Calculations on the Mn–Zn complex (MnGa–ZnGa) in wurtzite gallium(III) nitride in P6₃mc, no. 186 (charge -1, spin 2, about Cs symmetry, nucleus: Mn with 4 N at 1.89 to 2.01 Å, part of the defect and with the most spin) with PBEsol on HSE06 geometries (remark: transition-metal guests' couplings missed their lab check; the orbital term is left out, and may be large) yield an A_iso(⁵⁵Mn) of -86.1 MHz and a uniaxial hyperfine parameter b of manganese-55 (defined by A∥ = a + 2b) of -18.1 MHz.

With DD-PBE0 on HSE06 geometries, we obtain for Mn on Ge's site in rutile GeO2 in P42/mnm (charge 0, spin 3/2, about D2h symmetry, nucleus: Mn with 6 O at 1.88 to 1.91 Å, part of the defect and with the most spin) (remark: transition-metal guests' couplings missed their lab check; the orbital term is left out, and may be large) an A_iso(⁵⁵Mn) of -125 MHz and a uniaxial hyperfine parameter b of manganese-55 (defined by A∥ = a + 2b) of 5.38 MHz.

With HSE, we obtain for Mn on Zr's site in monoclinic ZrO2 in P21/c (charge -1, spin 2, about C1 symmetry, nucleus: Mn with 6 O at 1.89 to 2.28 Å, part of the defect and with the most spin) (remark: transition-metal guests' couplings missed their lab check; the orbital term is left out, and may be large) an A_iso(⁵⁵Mn) of -127 MHz and a uniaxial hyperfine parameter b of manganese-55 (defined by A∥ = a + 2b) of 30.4 MHz.

With DD-PBE0 on HSE06 geometries, we obtain for Mn on Y's site in cubic Y2O3 in Ia-3 (charge -1, spin 5/2, on the Y site with 6 O at a mean 2.28 Å, about S6 symmetry, nucleus: Mn with 6 O at 2.30 Å, part of the defect and with the most spin) (remark: transition-metal guests' couplings missed their lab check; the orbital term is left out, and may be large) an A_iso(⁵⁵Mn) of -162 MHz and a uniaxial hyperfine parameter b of manganese-55 (defined by A∥ = a + 2b) of -1.60 MHz.

With r²SCAN on HSE06 geometries, we obtain for Mn on Si's site in Si2N2O in Cmc21 (charge +1, spin 1, about C1 symmetry, nucleus: Mn with 1 O at 1.68 Å and 3 N at 1.75 to 1.76 Å, part of the defect and with the most spin) (remark: transition-metal guests' couplings missed their lab check; the orbital term is left out, and may be large) an A_iso(⁵⁵Mn) of -71.2 MHz and a uniaxial hyperfine parameter b of manganese-55 (defined by A∥ = a + 2b) of -25.7 MHz.

With DD-PBE0 on HSE06 geometries, we obtain for Mn on the B site (MnB) in c-boron nitride (charge +1, spin 1/2, about D2d symmetry, nucleus: Mn with 4 N at 1.75 Å, part of the defect and with the most spin) (remark: transition-metal guests' couplings missed their lab check; the orbital term is left out, and may be large) an A_iso(⁵⁵Mn) of -56.8 MHz and a uniaxial hyperfine parameter b of manganese-55 (defined by A∥ = a + 2b) of 147 MHz.